First-principles data

Calculations on a 2D form of monoclinic ordered SnS0.5Se1.5 (Cm) (2 layers) with LAK yield a theoretical direct gap Eg,dir of 1.491 eV.
Calculations on Hf2N2O (P21/m) with DFT-r2SCAN yield a cell parameter a of 4.255 Å, a length of lattice vector b of 3.427 Å and a c-axis length of 8.663 Å.
With PET-OMat-S (machine-learned potential), we obtain for Si substituting for Tl in TlTe (C2/c) (1 in 16) a ΔE_sub of 1.2 eV.
Calculations on a neutral selenium antisite on the tellurium site in trigonal MgCd2Se2Te (P3m1) (24-atom cell) with SOGGA yield a theoretical widest band gap in the vicinity of the Fermi level of 0.534 eV and a theoretical gap between the highest occupied and lowest unoccupied levels of 0.534 eV.
With DFT-r2SCAN, we obtain for the (101) face of tetragonal rubidium calcium chloride (RbCaCl3) (P4/mbm) (6.5 Å film) a theoretical direct gap Eg,dir of 5.205 eV.
Calculations on the (100) surface of In3Al2P3As2 (Imm2) (8.2 Å film) with SCAN+rVV10 (remark: doubtful: it includes the strain energy of another functional's geometry) yield a surface energy per unit area of 0.8 J/m2.
Calculations on monoclinic IrSiTe (P21/c) with PET-OMat-S (machine-learned potential) yield a lowest zone-center optical phonon frequency (negative if imaginary) of 87.12 1/cm.
Calculations on a neutral La-on-Na antisite (site 2 of 2) in Na2LaTlI6 (R3) (30-atom cell) with DFT-r2SCAN yield an avg. 1NN radial relaxation around the defect (+ outward, − inward) of 0.020 Å and a maximum host-atom displacement of 0.243 Å.
With DFT-PBEsol, we obtain for the (11-20) face of rhombohedral CsO3Br (R3m) (9.7 Å film) a theoretical energy gap of 4.2 eV.
With optPBE-vdW, we obtain for YUO4 (I41/amd) (remark: doubtful) a near-Fermi-level density of states (DOS, window half-width ≈ 0.4 eV) of 0.738 states/eV per atom and a spin polarization P close to the Fermi level of 81.60 %.
Calculations on PtAg2Cu3 (R3m) with PET-OMat-S (machine-learned potential) (remark: without LO-TO splitting) yield a highest-frequency Γ mode without LO–TO splitting of 232 1/cm.
Calculations on CoSeBr (C2/m) with HISS yield a conduction-band effective mass of 0.61 m₀.
Calculations on a neutral tin vacancy defect (site 3 of 3) in trigonal Au4Ga3Sn3 intermetallic (P3m1) (40-atom cell) with DFT-r2SCAN yield an avg. 1NN radial relaxation around the defect (+ outward, − inward) of 0.025 Å and a maximum host-atom displacement of 0.217 Å.
Calculations on a neutral potassium antisite on the tin site (6-fold site) in rhombohedral potassium sodium tin chloride (KNaSn2Cl6) (R3) (30-atom cell) with HSEsol yield a theoretical widest band gap in the vicinity of the Fermi level of 2.546 eV and a theoretical gap between the highest occupied and lowest unoccupied levels of 0.000 eV.
Calculations on the (010) face of orthorhombic manganese cobalt aluminum boride (MnCoAlB2) (Amm2) (7.2 Å film) with DFT-r2SCAN (remark: doubtful: the cells may be in different spin or electronic states, so their differences needn't come from the stated change) yield a surface energy per unit area of 2.6 J/m2.
With DFT-PBEsol, we obtain for the (101) face of tetragonal Fe3Pt2Ni intermetallic (P4/mmm) (10.3 Å film) a near-Fermi-level density of states (DOS, window half-width ≈ 0.2 eV) of 0.871 states/eV per atom, a spin polarization P close to the Fermi level of -56.89 % and a maximum atom-resolved spin moment of 3.019 Bohr magnetons.